DFT results

Crystal, Space group, Method, Result
K2SrUTe4, P2/m, r²SCAN+rVV10, electron mass (along b) 1.6 m_e; electron mass (at 6° from a) 4.0 m_e; electron mass (at 6° from the normal to the ab plane) 19 m_e
olivine-type lithium cobalt phosphate, -, r²SCAN+U, electron mass (along b) 10 m_e; electron mass (along a) 21 m_e
Rb3Sc3PaS8, R-3m, r²SCAN+rVV10, electron mass (in the ab plane) 0.91 m_e; electron mass (along c) 0.87 m_e
C15H12N6O3Zn, P-1, r²SCAN+rVV10, electron mass (at 3° from c) 4.7 m_e; electron mass (at 24° from a) 27 m_e
K4Na2SbAs, P-6m2, r²SCAN+rVV10, electron mass (in the ab plane) 0.16 m_e; electron mass (along c) 0.18 m_e
C6H12F6O8S4Sr, C2/c, r²SCAN+rVV10, electron mass (at 7° from c) 14 m_e; electron mass (at 7° from the normal to the bc plane) 22 m_e
Cs3(BF4)F2, Cmc21, r2SCAN, electron mass (along b) 0.53 m_e; electron mass (along c) 0.59 m_e; electron mass (along a) 0.59 m_e
AgCu2TaS4, I-42m, r2SCAN, electron mass (in the ab plane) 0.88 m_e; electron mass (along c) 0.32 m_e
C11H14O3, P1, r²SCAN+rVV10, electron mass (at 2° from a) 0.85 m_e; electron mass (at 25° from [1−1−1]) 4.0 m_e; electron mass (at 15° from the normal to the ab plane) 6.7 m_e
barium oxalate (BaC2O4), P-1, r2SCAN, electron mass (at 25° from [10−1]) 3.4 m_e; electron mass (at 19° from [101]) 5.3 m_e; electron mass (at 7° from b) 8.1 m_e
Ba2NiPtO6, P-3m1, r²SCAN+U, electron mass (in the ab plane) 2.2 m_e; electron mass (along c) 2.3 m_e
Tutton salt Rb2Mg(SeO4)2·6H2O, -, r2SCAN, electron mass (along a) 0.61 m_e; electron mass (normal to the ab plane) 0.64 m_e; electron mass (along b) 0.66 m_e
Rb3CdBr5, I4/mcm, r²SCAN+rVV10, electron mass (in the ab plane) 0.49 m_e; electron mass (along c) 0.44 m_e
CaMgGeCl6, P42nm, r²SCAN+rVV10, electron mass (in the ab plane) 0.50 m_e
C18H16B2F8N4, P-1, r²SCAN+rVV10, electron mass (at 20° from [10−1]) 3.0 m_e; electron mass (at 15° from [101]) 8.2 m_e; electron mass (at 9° from the normal to the ac plane) 32 m_e
CsRb3Np2S6, C2/m, r²SCAN+rVV10, electron mass (at 12° from [101]) 23 m_e
LiGaF4, Cmmm, r2SCAN, electron mass (along c) 0.55 m_e; electron mass (along a) 0.64 m_e; electron mass (along b) 0.79 m_e
Y(CH3ON)2(HCO2)3, C2, r2SCAN, electron mass (along b) 3.4 m_e; electron mass (at 4° from c) 18 m_e; electron mass (at 4° from the normal to the bc plane) 26 m_e
SrZnOS, Pbca, r2SCAN, electron mass (along b) 0.24 m_e; electron mass (along c) 0.31 m_e; electron mass (along a) 0.39 m_e
YMn2AlO2(BO3)2, Pc, r²SCAN+U, electron mass (at 2° from a) 0.42 m_e; electron mass (at 2° from the normal to the ab plane) 0.60 m_e; electron mass (along b) 0.61 m_e
C14H14N2O6Sn, C2/c, r²SCAN+rVV10, electron mass (at 6° from the normal to the bc plane) 21 m_e; electron mass (along b) 23 m_e
Ba3Y2MoO9, P-3m1, r2SCAN, electron mass (in the ab plane) 1.2 m_e; electron mass (along c) 2.2 m_e
Tl2PbThSe4, P2/m, r²SCAN+rVV10, electron mass (at 3° from [101]) 0.25 m_e; electron mass (along b) 0.27 m_e; electron mass (at 7° from [10−1]) 1.1 m_e
C16H14CoN2O5, P-1, r²SCAN+rVV10, electron mass (along a) 2.9 m_e
Rb3ZrF7, Cm, r2SCAN, electron mass (along b) 0.62 m_e; electron mass (at 4° from c) 0.63 m_e; electron mass (at 4° from the normal to the bc plane) 0.71 m_e
Sr2AcTaN4, Pmn21, r2SCAN, electron mass (along c) 0.45 m_e; electron mass (along a) 0.47 m_e; electron mass (along b) 0.59 m_e
KNaLa2Br8, P2/m, r²SCAN+rVV10, electron mass (along b) 28 m_e
Li3Ca2MoO6, C2/m, r²SCAN+U, electron mass (along b) 15 m_e; electron mass (at 4° from [101]) 16 m_e; electron mass (at 7° from [10−1]) 47 m_e
Cs6OCl4, R-3c, r²SCAN+rVV10, electron mass (in the ab plane) 0.43 m_e; electron mass (along c) 0.44 m_e
BaCo(SeO4)2, R-3, r²SCAN+U, electron mass (in the ab plane) 0.51 m_e; electron mass (along c) 0.65 m_e
TlCdZrF7, Cmcm, r2SCAN, electron mass (along c) 0.79 m_e; electron mass (along a) 1.2 m_e; electron mass (along b) 1.2 m_e
imiterite (Ag2HgS2), -, r2SCAN, electron mass (at 3° from c) 0.14 m_e; electron mass (along b) 0.19 m_e; electron mass (at 3° from the normal to the bc plane) 0.28 m_e